DFT results

DFT-HSE06 predicts that cubic TiTaNbCo (space group F-43m) has an atomic volume of 15.2 Å³/atom. DFT-r2SCAN predicts that tetragonal CoCuF4 (space group P-42_1m) (superlattice, 2/2 stacking) has an atomic volume of 11.3 Å³/atom. PET-OMat-S (machine-learned potential) gives tetragonal LaAg2AlPb (space group I4mm) (superlattice, 1/1 stacking) an atomic volume of 24.1 Å³/atom. DFT-r2SCAN predicts that L11 PtCu has an atomic volume of 13.7 Å³/atom.